Simulation summary

## Sc₂PdCu₂ in I4/mmm, #139
DFT-r2SCAN results
bulk modulus B0: 115 GPa